formula  symmetry  case  functional  widening of HSE06's gap by G0W0 [eV]
trigonal Ba2BeH6  #156  start: HSE06  derived from G0W0 from HSE06  1.36
monoclinic K2COS2·2H2O  #5  -  derived from G0W0 from HSE06  1.96